compound & symmetry & case & theory & remark & result \\
\hline
defect chalcopyrite HgAl$_{2}$Se$_{4}$ & - & point defect Si$_{Al}$, site 2c at 0 0.5 0.25 & DD-RSH-CAM & - & E(+1/0) - E$_{VBM}$ 2.88 eV; E$_{CBM}$ - E(+1/0) 0.02 eV \\
aragonite CaCO3 & Pnma & F on O's site, site 4c at 0.1 0.25 0.58 & DD-RSH-CAM & further charges may be stable & E(+1/−1) - E$_{VBM}$ 5.17 eV; E$_{CBM}$ - E(+1/−1) 3.89 eV \\
MgZn$_{3}$S$_{4}$ & I$\bar{4}$2m & point defect Li$_{Mg}$ & DD-RSH-CAM & - & E(+1/−1) - E$_{VBM}$ 0.91 eV; E$_{CBM}$ - E(+1/−1) 3.50 eV \\
SrSnV$_{2}$O$_{8}$ & C2/c & point defect N$_{O}$, site 8f at 0.23 0.23 0.21 & r2SCAN with HSE06 band edges & further charges may be stable & E(+3/+2) - E$_{VBM}$ 0.57 eV; E$_{CBM}$ - E(+3/+2) 4.28 eV; E(+2/0) - E$_{VBM}$ 1.98 eV; E$_{CBM}$ - E(+2/0) 2.88 eV; E(0/−1) - E$_{VBM}$ 2.37 eV; E$_{CBM}$ - E(0/−1) 2.48 eV \\